We ran PBE0-D3(BJ)//ωB97X-D3(BJ) on gaseous c-C3F6O (name: hexafluoropropylene oxide) and found that its vertical ionization energy is 12.52 eV.

We ran B2GP-PLYP-D3(BJ)//ωB97X-D3(BJ) on gaseous C2F4 (name: tetrafluoroethylene) and found that its vertical ionization energy is 10.47 eV and its adiabatic ionization energy is 9.87 eV.